First-principles data

At the DFT (PBEsol) level, a 2D form of ZrTi₂Sn₂Se₁₀ shows an ionization energy of 5.59 eV.